Simulation summary

Crystal & Functional & Remark & (+1/0) level relative to the valence band maximum [eV] & Donor ionization energy (+1/0) [eV] & CTL (+1/0) w.r.t. vacuum [eV] & Acceptor ionization energy (0/-1) [eV] & (0/-1) level's depth below the conduction band minimum [eV] & CTL (0/-1) w.r.t. vacuum [eV] \\
\hline
Mn_Se in free-standing monolayer 2H-WSe$_2$ & rev-vdW-DF2 & such values missed their lab check & -0.20 & 1.80 & -5.51 & 1.65 & -0.05 & -3.67 \\